First-principles data

double perovskite Ca₂CrSbO₆ / r²SCAN+U / incompressibility: 176 GPa
NaIn(TeO₃)₂ (Pbca, #61) / r2SCAN / a-axis hole effective mass: 2.0 m_e / mh* along c: 3.3 m_e / hole effective mass along b: 48 m_e
VTcSe₄ (Cm, #8) / r²SCAN+rVV10 / dNN(V–Se): 2.43 Å / dNN(Tc–Se): 2.46 Å
MgZrZn4 (P6/mmm) / r2SCAN / volume: 17 Å3/atom
Y₂Pt (Pnma, #62) / r2SCAN (remark: metallic, and in good metals electrons carry most of the heat) / ratio of bulk to shear moduli (K/G): 3.05 / longitudinal sound velocity: 3.60 km s⁻¹ / transverse sound velocity: 1.72 km s⁻¹ / Debye-averaged speed of sound: 1.93 km s⁻¹ / characteristic Debye temperature Θ: 196 K / κ_min: 0.46 W m-1 K-1
KPtAtO₆ (P312, #149) / r2SCAN / zz component of the K electric-field-gradient tensor in its principal axis system: -2.56 ×10²¹ V/m² / K-site field-gradient asymmetry parameter: 0.00 / K quadrupolar coupling constant CQ (absolute value): 3.73 MHz / highest K NQR frequency: 1.86 MHz / zz component of the At electric-field-gradient tensor in its principal axis system: 21.1 ×10²¹ V/m² / At-site field-gradient asymmetry parameter: 0.00
Sr₂SmCu₂TaO₈ (P4/mmm, #123) / r2SCAN / separation of the two highest valence bands in the VBM spin channel: 0.00 eV
Mg₃Te₂Se (Cc, #9) / HSE06 / calculated Eg^dir: 3.20 eV / calculated band gap including spin-orbit coupling: 2.98 eV / calculated Eg^dir (with SOC): 2.98 eV
Sr3Rh3Zn (Cmcm) / r2SCAN / unscreened intraband plasma energy: 2.48 eV / smallest principal Drude plasma energy ħω_p: 1.75 eV / energy of the lowest-lying plasmon: 6.61 eV / plasmonic quality factor −ε1/ε2 at 633 nm: 0.06 / opaque-surface solar absorptance α_sol: 48 % / luminous transmittance T_lum for a 10 nm thin film: 29 %
Cu2CdSiSeS3 (Cm) / r2SCAN / 11 component of the elastic stiffness tensor in Voigt notation: 134 GPa / 12 component of the elastic stiffness tensor in Voigt notation: 45.1 GPa / 13 component of the elastic stiffness tensor in Voigt notation: 62.4 GPa / 22 component of the elastic stiffness tensor in Voigt notation: 127 GPa / 23 component of the elastic stiffness tensor in Voigt notation: 65.2 GPa / 33 component of the elastic stiffness tensor in Voigt notation: 95.1 GPa
Rb₃KIn₂Br₆ (C2/m, #12) / r²SCAN+rVV10 / E(VB) − E(VB−1): 0.00 eV
BiCu₇O₁₂ (Im3̄, #204) / r2SCAN / incompressibility: 205 GPa
Cs₂Ce₂O₅ (C2/m, #12) / r2SCAN / electron density-of-states effective mass: 23 m_e / effective DOS Nc (T = 300 K): 2.7e+21 cm^-3 / ΔE to next CB: 0.01 eV / hole mass: 3.8 m_e / hole density-of-states effective mass: 3.9 m_e / NV (300 K): 1.9e+20 cm^-3
Pd₁₀Au₁₁Sn₃ (P4mm, #99) / r2SCAN / ωp: 3.16 eV / rms Fermi velocity ⟨v_F²⟩^(1/2): 5.40 ×10⁵ m/s / bulk resistivity × electron mean free path: 28.8 ×10⁻¹⁶ Ω m² / min. plasma freq.: 1.96 eV / highest plasma frequency ωp in any direction: 3.61 eV / ρλ product along the best axis: 22.6 ×10⁻¹⁶ Ω m²
AgAuTe2 (C2/m) / r²SCAN+rVV10 / ωp: 5.03 eV / rms Fermi velocity ⟨v_F²⟩^(1/2): 8.09 ×10⁵ m/s / bulk resistivity × electron mean free path: 16.5 ×10⁻¹⁶ Ω m² / min. plasma freq.: 3.18 eV / highest plasma frequency ωp in any direction: 5.87 eV / ρλ product along the best axis: 12.5 ×10⁻¹⁶ Ω m²
lead monoselenide (Cm, #8) / r²SCAN+rVV10 shifted to the HSE06 gap / calculated absorption onset relative to the band gap: 0.13 eV / direct-transition absorption onset at α = 10 × 10⁴ cm⁻¹: 2.12 eV / direct optical absorption coefficient α at λ = 589 nm: 9.1 per μm / theoretical maximum power conversion efficiency of a 0.5 μm thick solar cell from direct absorption: 28.3 %
Sr₃B₂N₄ (Pm3̄m, #221) / r2SCAN / incompressibility: 77 GPa
ScMnPd₂ (P4/mmm, #123) / r2SCAN / net magnetic moment μ: 0.0 μB/atom
SrLaNi₁₀ (Pmmm, #47) / r2SCAN / La quadrupolar coupling constant CQ (absolute value): 32.5 MHz / highest La NQR frequency: 6.96 MHz
Ra₃PoSe₂ (P3̄m1, #164) / r²SCAN+rVV10 / volume: 43 Å3/atom
Ba₃SrMg₂Si₄O₁₄ (Cm, #8) / r2SCAN / ratio of bulk to shear moduli (K/G): 2.04 / longitudinal sound velocity: 6.05 km s⁻¹ / transverse sound velocity: 3.29 km s⁻¹ / Debye-averaged speed of sound: 3.67 km s⁻¹ / characteristic Debye temperature Θ: 445 K / κ_min: 1.2 W m-1 K-1
Bi2CuMnSe5 (Cmc21) / r²SCAN+rVV10 / Bi 6s orbital occupancy per atom: 1.9 / centroid of the occupied Bi 6s PDOS (EF = 0): -10.83 eV / Bi 6p orbital occupancy per atom: 2.4 / Cu 3d orbital occupancy per atom: 9.6 / centroid of the occupied Cu 3d PDOS (EF = 0): -2.44 eV / Mn 3d orbital occupancy per atom: 5.3
NiRuZnGe (Pmmm, #47) / r2SCAN / dNN(Ni–Zn): 2.53 Å / dNN(Ru–Ge): 2.53 Å
Ca₃Au₂Ge (Cmmm, #65) / r2SCAN / reflectance at 450 nm: 47 % / reflectance at 550 nm: 60 % / reflectance at 633 nm: 64 % / reflectance at 650 nm: 67 %